[r²SCAN] amorphous InGaZnO4 (a-InGaZnO4), Zn atom (bonded to 5 O; 3.05 Å from the defect) at interstitial H (charge -1; as H on metal; nearest metals Zn at 1.7 Å, In at 1.8 Å, Ga at 2.9 Å, Zn at 3.0 Å and In at 3.2 Å) (remark: not checked against measurements; a learned potential made the glass; usually not the lowest form at this charge; includes a lasting rearrangement of the glass; without the cell's charged background, about 0.2 eV higher per unit of positive charge; with the core hole its sign may differ): initial-state contribution to the Zn 1s binding energy shift from the average over Zn atoms in the defect-free film = -0.24 eV, initial-state Zn 1s core-level shift (CLS) from the same atom's binding energy in the pristine structure = -0.26 eV